The Ga_B defect in rhombohedral BY (space group R-3m, #166) (1/14 substitution) was studied in DFT-r2SCAN, where its unit cell dimension a equals 3.405 Å, its c-axis lattice parameter equals 21.29 Å, its average distance from the dopant site to its 3 nearest neighbors equals 2.174 Å and its change in average atomic volume equals 3.386 %.
The Cd_Mg defect in trigonal Ca2Cu2Mg (space group P-3m1, #164) (1/6 substitution) was studied in DFT-r2SCAN, where its unit cell dimension a equals 4.360 Å, its c-axis lattice parameter equals 8.031 Å, its average distance from the dopant site to its 6 nearest neighbors equals 2.598 Å and its change in average atomic volume equals -0.009 %.